HfZrO4 in Pc, Al on Zr's site next to W on Hf's site, polar orthorhombic phase, Hf and Zr in alternate (001) planes, charge -2, spin 3/2, about C1 symmetry, nucleus: Zr with 7 O at 2.05 to 2.24 Å, 3.42 Å from the atom with the most spin
functional: HSE06 hybrid DFT
remark: hardly checked against measurements for such a metal; the isotropic part is numerically unsure by about 3 MHz; the isotropic part lacks core polarization
isotropic ⁹¹Zr hyperfine coupling a: -5.68 MHz

m-ZrO2, Ir-for-Zr substitution (IrZr), charge +1, spin 1, about C1 symmetry, nucleus: Zr with 7 O at 2.04 to 2.27 Å, 3.21 Å from the atom with the most spin
functional: PBEsol on HSE06 geometries
remark: hardly checked against measurements for such a metal; the ground state is unsure; the isotropic part is numerically unsure by about 3 MHz; the isotropic part lacks core polarization
isotropic ⁹¹Zr hyperfine coupling a: -11.7 MHz